Calculated properties

We ran vdW-DF-cx on tetragonal Si2GeC (P-4m2, tetragonal) and found that its density of states within about 0.4 eV of the Fermi energy is 0.186 states/eV per atom.
We ran DFT (PBEsol) on a neutral Ge vacancy in GeP3 (R-3m) (32-atom cell) and found that its density of states within about 0.4 eV of the Fermi energy is 0.214 states/eV per atom.
We ran PBE+D3(BJ) on monoclinic ordered Hf0.5Ti0.5Se2 (C2/m, monoclinic) and found that its density of states within about 0.4 eV of the Fermi energy is 0.243 states/eV per atom.
We ran r2SCAN+rVV10 on the point defect Pd(Ni) in orthorhombic NiAl3 (Cmmm, orthorhombic) (x_Pd = 12.5%) and found that its density of states within about 0.4 eV of the Fermi energy is 0.398 states/eV per atom.
When the point defect Co(Si) (next to 1 C) in rhombohedral Si4CGe3 (R3m, rhombohedral) (1 of 16 replaced) is calculated with DFT-LDA, the density of states within about 0.4 eV of the Fermi energy is 0.171 states/eV per atom.
When the point defect V(Cu) (q = 0) in cubic Mn6FeCu (Pm-3, cubic) (32 atoms/cell) is calculated with r2SCAN meta-GGA (remark: doubtful), the density of states within about 0.4 eV of the Fermi energy is 1.397 states/eV per atom.
When the point defect Si(Ge) (site 1 of 2) in orthorhombic Ni3Zn3Ge2 (Pmm2, orthorhombic) (x_Si = 25%) is calculated with WC, the density of states within about 0.4 eV of the Fermi energy is 0.412 states/eV per atom.
When zincblende Sn0.5Ge0.5 is calculated with r2SCAN+SOC, the density of states within about 0.4 eV of the Fermi energy is 0.035 states/eV per atom.
We ran DFT (PBEsol) on delta-Ni2Si and found that its density of states within about 0.4 eV of the Fermi energy is 0.414 states/eV per atom.
When the point defect Cl(Br) in a sheet of ordered YCI0.5Br0.5 (1 of 4 replaced) is calculated with DFT (PBE), the density of states within about 0.4 eV of the Fermi energy is 0.240 states/eV per atom.
When MgCu2 (R-3m) (under -1.5% of biaxial strain in the (111) plane) is calculated with DFT (PBEsol), the density of states within about 0.4 eV of the Fermi energy is 0.404 states/eV per atom.
When a (11-20) slab of hexagonal SiC (P63/mmc, hexagonal) (8.6-Å-thick slab) is calculated with r2SCAN meta-GGA (remark: doubtful), the density of states within about 0.4 eV of the Fermi energy is 0.116 states/eV per atom.
We ran DFT (PBEsol) on the point defect Cd(Li) (site 2 of 2) in 9R Li (1 of 48 replaced) and found that its density of states within about 0.4 eV of the Fermi energy is 0.439 states/eV per atom.
When tetragonal SrCu2Sb2 (P4/nmm, tetragonal) is calculated with revTPSS, the density of states within about 0.4 eV of the Fermi energy is 0.267 states/eV per atom.
We ran PBE+D3(BJ) on the point defect V(S) (q = 0) (site 2 of 8) in trigonal MoReSn2S8 (P3m1, trigonal) (36 atoms/cell) and found that its density of states within about 0.4 eV of the Fermi energy is 0.325 states/eV per atom.
We ran DFT (PBE) on the point defect Ga(Si) in hexagonal WSiC2 (P63mc, hexagonal) (1 of 8 replaced) and found that its density of states within about 0.4 eV of the Fermi energy is 0.379 states/eV per atom.
We ran r2SCAN meta-GGA on rhombohedral NiCu2Al4 (R3m, rhombohedral) and found that its density of states within about 0.4 eV of the Fermi energy is 0.417 states/eV per atom.
When a neutral V-on-Ta antisite in TaVC (P3m1) (27-atom cell) is calculated with r2SCAN meta-GGA, the density of states within about 0.4 eV of the Fermi energy is 0.437 states/eV per atom.
When the point defect As(Te) in rhombohedral ordered In0.5Ga0.5Te (R-3m, rhombohedral) (x_As = 12.5%) is calculated with PBE+D3(BJ), the density of states within about 0.4 eV of the Fermi energy is 0.356 states/eV per atom.
We ran r2SCAN+rVV10 on a neutral O vacancy (site 4 of 4) in CdSn5O6 (Pmm2) (24-atom cell) and found that its density of states within about 0.4 eV of the Fermi energy is 0.116 states/eV per atom.
We ran r2SCAN meta-GGA on C15 ScIr2 (Fd-3m, cubic) and found that its density of states within about 0.4 eV of the Fermi energy is 0.725 states/eV per atom.
We ran DFT (PBE) on cubic PtPdSi (F-43m, cubic) (remark: doubtful) and found that its density of states within about 0.4 eV of the Fermi energy is 0.391 states/eV per atom.
We ran DFT (PBEsol) on the point defect V(Bi) (q = 0) in orthorhombic SnBi (Imm2, orthorhombic) (32-atom supercell at +2.4% (100) epitaxial strain) and found that its density of states within about 0.4 eV of the Fermi energy is 0.539 states/eV per atom.
We ran r2SCAN meta-GGA on orthorhombic CrAs and found that its density of states within about 0.4 eV of the Fermi energy is 0.445 states/eV per atom, its spin polarisation near the Fermi level is 39.82 % and its largest local spin magnetic moment μ_spin is 2.824 μ_B. When CrAs (Pnma) is measured, the ordered moment is 1.7 μB (MnP type, for Cr, double helical order).
We ran DFT (PBE) on the point defect Cu(Ni) in tetragonal LuNi2B2C (I4/mmm, tetragonal) (x_Cu = 25%) (remark: doubtful: the average over energy may be far from the value at the Fermi level itself, and can even change the other way) and found that its density of states within about 0.4 eV of the Fermi energy is 0.453 states/eV per atom.
We ran DFT (PBE) on the point defect Ga(Sn) (site 3 of 3) in monoclinic ordered Ge0.625Sn0.375 (Pm, monoclinic) (x_Ga = 8.33%) and found that its density of states within about 0.4 eV of the Fermi energy is 0.123 states/eV per atom.
We ran PBE+D3(BJ) on a neutral Se-on-Te antisite (next to 3 Mo) in TiMoSe2Te2 (P3m1) (24-atom cell) and found that its density of states within about 0.4 eV of the Fermi energy is 0.456 states/eV per atom.
When Pt3Pd2Ni3Si4 (Pm) is calculated with DFT (PBE), the density of states within about 0.4 eV of the Fermi energy is 0.221 states/eV per atom.
We ran LDA (VWN) on orthorhombic Ni2CuAl3 (Cmmm, orthorhombic) and found that its density of states within about 0.4 eV of the Fermi energy is 0.297 states/eV per atom.
We ran DFT-LDA on monoclinic ZrMoSe2Te2 (Pm, monoclinic) and found that its density of states within about 0.4 eV of the Fermi energy is 0.512 states/eV per atom.
We ran optB86b-vdW on A15 V3Al and found that its density of states within about 0.4 eV of the Fermi energy is 1.497 states/eV per atom, its spin polarisation near the Fermi level is -4.61 % and its largest local spin magnetic moment μ_spin is 0.182 μ_B.
When the point defect N(i) (q = 0) in tetragonal RuO2 (P42/mnm, tetragonal) (24-atom supercell at +1% (001) epitaxial strain) is calculated with BLYP, the density of states within about 0.4 eV of the Fermi energy is 0.569 states/eV per atom.